Calculated properties

crystal & symmetry & functional & result \\
\hline
Pt3RhSb8 & No. 10 & r2SCAN & plasma energy in r2SCAN 2.95 eV; resistivity at 300 K of a square wire 8 nm wide in r2SCAN 40.5 μΩ cm; phonon-limited resistivity at 77 K by Ziman's formula in r2SCAN 4.30 μΩ cm; Drude lifetime of the electrons at 300 K in r2SCAN 22.5 fs; rise of the phonon-limited resistivity with temperature at 300 K in r2SCAN 0.356 % per K; ratio of the highest to the lowest resistivity by direction in r2SCAN 1.75 \\
CuPdHf & No. 107 & the bands' velocities (r2SCAN, with PBEsol's spin-orbit correction) & plasma energy in r2SCAN 4.39 eV \\
Sc5Se6 & No. 12 & r2SCAN & plasma energy in r2SCAN 3.90 eV; resistivity at 300 K of a square wire 8 nm wide in r2SCAN 51.2 μΩ cm; phonon-limited resistivity at 77 K by Ziman's formula in r2SCAN 5.12 μΩ cm; Drude lifetime of the electrons at 300 K in r2SCAN 8.8 fs; rise of the phonon-limited resistivity with temperature at 300 K in r2SCAN 0.367 % per K; ratio of the highest to the lowest resistivity by direction 1.44 \\
Ag3PtY4 & No. 123 & r2SCAN & plasma energy in r2SCAN 5.09 eV; resistivity at 300 K of a square wire 8 nm wide in r2SCAN 27.5 μΩ cm; phonon-limited resistivity at 77 K by Ziman's formula in r2SCAN 4.85 μΩ cm; Drude lifetime of the electrons at 300 K in r2SCAN 8.5 fs; rise of the phonon-limited resistivity with temperature at 300 K in r2SCAN 0.342 % per K; ratio of the highest to the lowest resistivity by direction in r2SCAN 1.16 \\
Au2CuSbTe4 & No. 121 & the bands' velocities (r2SCAN, with PBEsol's spin-orbit correction) & plasma energy in r2SCAN 2.23 eV \\
Ta4CoAs & I422 & r2SCAN & plasma energy in r2SCAN 1.63 eV; resistivity at 300 K of a square wire 8 nm wide in r2SCAN 112.6 μΩ cm; phonon-limited resistivity at 77 K by Ziman's formula in r2SCAN 14.26 μΩ cm; Drude lifetime of the electrons at 300 K 20.71 fs; rise of the phonon-limited resistivity with temperature at 300 K in r2SCAN 0.360 % per K; ratio of the highest to the lowest resistivity by direction in r2SCAN 1.66 \\
La3BaSe4 & No. 166 & r2SCAN & plasma energy in r2SCAN 3.71 eV; resistivity at 300 K of a square wire 8 nm wide in r2SCAN 51.1 μΩ cm; phonon-limited resistivity at 77 K by Ziman's formula 7.60 μΩ cm; Drude lifetime of the electrons at 300 K in r2SCAN 9.4 fs; rise of the phonon-limited resistivity with temperature at 300 K in r2SCAN 0.346 % per K; ratio of the highest to the lowest resistivity by direction in r2SCAN 1.63 \\
Zn2AuBaGe & No. 107 & r2SCAN & plasma energy in r2SCAN 4.88 eV; resistivity at 300 K of a square wire 8 nm wide in r2SCAN 32.9 μΩ cm; phonon-limited resistivity at 77 K by Ziman's formula in r2SCAN 4.93 μΩ cm; Drude lifetime of the electrons at 300 K 8.8 fs; rise of the phonon-limited resistivity with temperature at 300 K in r2SCAN 0.344 % per K; ratio of the highest to the lowest resistivity by direction in r2SCAN 1.32 \\